Re_Zr in zircon-type ZrSiO4 was studied in DD-RSH-CAM, where its zero-phonon line (ZPL) for electron capture at q = +1 equals 4.38 eV, its Franck–Condon shift for electron capture at charge +1 equals 1.96 eV, its mean phonon energy ħω for electron capture at q = +1 equals 70 meV, its HR factor S, lower limit (e⁻ capture, charge state +1) equals 28.1, its classical barrier height E_b for radiationless electron capture at defect charge +1 equals 0.74 eV and its luminescence band maximum for radiative capture of an electron by the defect with charge +1 equals 2.42 eV.